r2SCAN+rVV10 predicts that the (0001) surface of Ru3Ir (P63/mmc) (8.6 Å film) has a workfunction of 5.30 eV. HISS predicts that a (010) slab of tantalum diarsenide (No. 12) (6.7 Å film) (remark: doubtful) has a workfunction of 4.89 eV. LDA gives a (100) slab of Sr-Mg-Pt-Zn compound SrMgPt$_2$Zn (No. 119) (8.3 Å film) a workfunction of 3.23 eV. r²SCAN gives a (0001) slab of Ta-Mo compound Ta$_2$Mo$_3$ (No. 166) (9.3 Å film) a workfunction of 3.78 eV. r²SCAN gives the (110) surface of La2PdNiCu (P21/m) (14.1 Å film) a workfunction of 2.81 eV. HSE06 gives a (001) slab of Sc$_2$SbSe (No. 62) (20.2 Å film) a workfunction of 2.47 eV. r²SCAN gives a thin film exposing the (001) face of barium platinum phosphide Ba$_4$PtP (about 10 Å thick (on the ordered crystal's own axes), with Au for the outermost Pt) a workfunction of 2.34 eV. r²SCAN predicts that the (010) surface of VMo4 (C2/m) (8.7 Å film) has a workfunction of 4.57 eV. HSE06 gives a thin film exposing the (100) face of Fe-Pt-Pd compound Fe$_5$Pt$_5$Pd$_2$ (about 12 Å thick (on the ordered crystal's own axes), with Mn for the outermost Fe) a workfunction of 4.53 eV. HISS gives a (100) slab of Mo-Co-Ni compound MoCo$_3$Ni$_4$ (No. 139) (8.7 Å film) (remark: doubtful) a workfunction of 4.01 eV. HISS gives a thin film exposing the (110) face of Ti-Rh-Pt compound Ti$_3$RhPt$_2$ (about 8 Å thick ({110} on the underlying tetragonal axes), with Au for the outermost Pt) a workfunction of 4.48 eV. mBEEF gives a neutral Ti vacancy (VTi) in a sheet of titanium zirconium molybdenum telluride Ti$_2$ZrMoTe$_8$ (24-atom cell) (remark: not the ground state) a workfunction of 5.49 eV.